Simulation summary

La2Mg4PdAg (Amm2, No. 38)
functional: r2SCAN
elastic stiffness C11: 70.2 GPa
elastic stiffness C12: 46.5 GPa
elastic stiffness C13: 28.6 GPa
elastic stiffness C22: 71.3 GPa
elastic stiffness C23: 42.1 GPa
elastic stiffness C33: 92.3 GPa

TlBiCl4 (C2/c, No. 15)
functional: r²SCAN+rVV10
ΔE(VB1–VB2): 0.21 eV

Nd3TiSb5 (P63/mcm)
functional: r²SCAN+rVV10
avg. Bader vol. (Nd): 20.8 Å³
avg. Bader vol. (Ti): 12.1 Å³
avg. Bader vol. (Sb): 32.8 Å³

KLiPuBr6 (P-31c)
functional: r²SCAN+U
nearest-neighbour Li–Br distance: 2.76 Å
nearest-neighbour Pu–Br distance: 2.77 Å
nearest-neighbour K–Br distance: 3.29 Å

ScNbAs2 (R3m)
functional: r2SCAN
DOS at the Fermi level: 0.036 per eV per atom

Tl2CaMgBr6 (R-3)
functional: r²SCAN+rVV10
ΔE(VB1–VB2): 0.00 eV

Cs4Ag2BiSb (Amm2, No. 38)
functional: r²SCAN+rVV10
Bi 6p orbital occupancy per atom: 4.5
bismuth 6p band centre (filled states only, valence band top at zero): -0.80 eV
Sb 5s orbital occupancy per atom: 1.8
antimony 5s band centre (filled states only, valence band top at zero): -8.03 eV
Sb 5p orbital occupancy per atom: 4.5
antimony 5p band centre (filled states only, valence band top at zero): -0.88 eV

Na2Ni(SeO4)2·2H2O (P-1, No. 2)
functional: r²SCAN+U
hole mass along an axis tilted 6° from [1−10]: 5.0 m_e
hole mass along an axis tilted 10° from [110]: 10 m_e
m* of holes at 2° from the normal to (001): 20 m_e